First-principles data

Calculations on the H_i–Ti_Al complex in AlN (charge -1, spin 1/2, about Cs symmetry, nucleus: Al with 4 N at 1.83 to 1.91 Å, 3.17 Å from the atom with the most spin, mean of 2 alike) with HSE (remark: the isotropic part lacks core polarization) yield a ²⁷Al Fermi contact coupling A_iso of 23.2 MHz and an axial part b of the aluminum-27 hyperfine interaction (A∥ = A_iso + 2b) of 1.45 MHz.
Calculations on the V_Al–N_O complex in theta-Al2O3 (charge -3, spin 1/2, on the Al site with 4 O at a mean 1.77 Å and the O site with 3 Al at a mean 1.83 Å, about Cs symmetry, nucleus: Al with 5 O at 1.87 to 2.06 Å and 1 N at 1.92 Å, 1.92 Å from the atom with the most spin, mean of 2 alike) with HSE (remark: the isotropic part lacks core polarization) yield a ²⁷Al Fermi contact coupling A_iso of -29.8 MHz and an axial part b of the aluminum-27 hyperfine interaction (A∥ = A_iso + 2b) of 2.25 MHz.